We ran r2SCAN+D3(BJ) on C$_{4}$H$_{6}$N$_{2}$S$_{2}$Pb (Pmmn, #59) and found that its energy of formation is 0.01 eV/atom.

We ran LDA on Bi2RuFeO6 (P4/mmm) (remark: doubtful: it includes the strain energy of another functional's geometry) and found that its energy of formation is -1.28 eV/atom.

When YLaMgO$_{4}$ (Aem2, #39) is calculated with SCAN (remark: doubtful: it includes the strain energy of another functional's geometry), the energy of formation is -3.56 eV/atom.

When Hg$_{3}$Cd$_{2}$Te$_{5}$ (R3m, #160) is calculated with vdW-DF (remark: doubtful: it includes the strain energy of another functional's geometry), the energy of formation is -0.26 eV/atom.

We ran r2SCAN on NaLaHf2O6 (P4/mmm) (remark: doubtful) and found that its energy of formation is -3.60 eV/atom.

When PtNiCr$_{6}$ (Pm$\bar{3}$, #200) is calculated with LDA, the energy of formation is 0.01 eV/atom.

When AlGa$_{6}$N$_{3}$P$_{4}$ (R3m, #160) is calculated with r2SCAN, the energy of formation is -0.38 eV/atom.

When Ga$_{5}$Co$_{4}$Rh (P4/mmm, #123) is calculated with BEEF-vdW (remark: doubtful: it includes the strain energy of another functional's geometry), the energy of formation is -0.31 eV/atom.